Q: What does B2GP-PLYP-D3(BJ)//ωB97X-D3(BJ) give for gaseous SnF(OH)2 (name: fluorodihydroxotin) (remark: not checked against measurements)?
A: The first vertical ionization energy is 9.60 eV, the adiabatic ionization potential is 8.69 eV, the VEA is 2.60 eV, the EA_ad is 3.37 eV and the VDE (anion) is 3.96 eV.

Q: What does rev-vdW-DF2 on r2SCAN+rVV10 geometries give for one HCl molecule in organosilicate glass (SiCOH) with one methyl group to three Si (modelled as Si30C10O55H30) (at one cell's lowest site, centred 2.85 Å from the nearest atom of the undisturbed glass, closest contact H to O 1.98 Å) (remark: not checked against measurements; the glass is a bond-switching model)?
A: The dissolution energy (referenced to the free gas, negative if favorable) is -0.42 eV.

Q: What does r2SCAN-D4/SMD//B3LYP-D4 give for the aqueous cleavage of the Si-N bond of Si(NH2)3-N(CH3)SiH3 (a cluster model of SiCN) by HF with H3O⁺ (3 further explicit waters, etchant at 1 mol/L, its parts already together, associative path) (remark: this method missed its lab check)?
A: The reactant-complex free energy at 25 °C, referenced to the free reactants is -44.6 kJ mol⁻¹, the ΔG‡(TS1) vs. separated reactants (Si–F formation, 25 °C) is -25.5 kJ mol⁻¹, the ΔG of the first intermediate (adduct) vs. separated reactants at 25 °C is -105.6 kJ mol⁻¹, the ΔG‡(TS2) with respect to the separated reactants for Si–O bond formation at 25 °C is -74.3 kJ mol⁻¹, the Gibbs energy ΔG of the 2nd intermediate (addition complex) relative to the infinitely separated reactants at 25 °C is -87.7 kJ mol⁻¹ and the Gibbs free energy of TS3 (2 H transfers) relative to the separated reactants at 25 °C is -85.4 kJ mol⁻¹.

Q: What does PBEsol (partly with r2SCAN force constants) + T-matrix and Boltzmann transport give for Zn on Ga's site in alpha-Ga2O3 [R-3c] (charge -1, no free-carrier scattering, 1e20 defects/cm³, 300 K, relaxation-time approximation) (remark: the same calculation in r2SCAN missed its lab check on dopants that give free carriers; the defect's scattering is probably a little low)?
A: The frequency below which phonons carry 50% of the heat is 2.5 THz and the phonon MFP Λ at κ_cum/κ_L = 50% is 65 nm.

Q: What does rev-vdW-DF2 give for adsorbed HCl on Si-terminated CoSi₂(111) carrying 8.1 pre-adsorbed Cl per nm² (lateral cell area: 1.12 nm²) (remark: the surface itself rearranges)?
A: The length of the Cl–H bond in the adsorbed state is 1.29 angstrom.

Task: estimate the PBEsol on HSE06 geometries result for As on Si's site next to C on O's site in α-quartz SiO2 [P3221] (charge 0, spin 1/2, about C1 symmetry, nucleus: C with 1 O at 1.35 Å, 1 Si at 1.85 Å and 1 As at 1.89 Å, part of the defect and with the most spin).
Answer: ¹³C Fermi contact term a 57.1 MHz, b(¹³C) (where A∥ = a + 2b) 61.6 MHz and local spin population from Voronoi analysis 0.668 electrons

Task: estimate the optB88-vdW//rev-vdW-DF2 result for Al(N(CH3)2)(acac) adsorbed on Al/Ni-terminated NiAl(110) (acac: acetylacetonate) (remark: the same calculation in rev-vdW-DF2 missed its lab check).
Answer: reaction energy of formation from solid aluminum and the gases CH₄, H₂O, NH₃ and H₂ 2.66 eV

Q: What does RPBE//r2SCAN+rVV10 give for the reaction SiH3* → SiH3(g) (desorption of a radical) at a surface C atom at a step's edge on 4H-SiC(0001) with bilayer-height steps and H termination away from the reaction site (neighbouring C site occupied by H, cell area 2.62 nm²) (remark: not checked against measurements)?
A: The E_des is 2.70 eV.